one chlorine atom incorporated on the aluminum sublattice of CoAl at 2.1 Å below the Al/Co-terminated (110) face | rev-vdW-DF2 | perpendicular height of chlorine measured from the outermost atoms of the clean surface -1.66 Å | Cl displacement from the ideal lattice site 0.55 Å | d_min(Cl–Co) 2.10 Å | net charge on chlorine (Bader partitioning) -0.61 e | largest atomic displacement in the host lattice 0.36 Å
Cl_Mo in Mo(111) (site depth 5.2 Å) | rev-vdW-DF2 | perpendicular height of chlorine measured from the outermost atoms of the clean surface -5.41 Å | Cl displacement from the ideal lattice site 0.41 Å | d_min(Cl–Mo) 2.45 Å | net charge on chlorine (Bader partitioning) -0.75 e | largest atomic displacement in the host lattice 0.09 Å